DFT results

Within HSE06, the strontium cadmium molybdenum oxide Sr2CdMoO6 (I4/m) (lattice fixed to that of Sr2ZnMoO6) is found to have a theoretical direct band gap of 3.893 eV.